DFT results

rev-vdW-DF2 gives CH2 adsorbed on Ir(211) precovered with 8.2 CH3 per nm² (1.09 nm² cell) (remark: the layer rearranges into a higher form than its reference, and a lower one may exist) a shortest bond from adsorbate C to surface Ir of 2.01 Å and a C-H bond length within the adsorbate of 1.10 Å.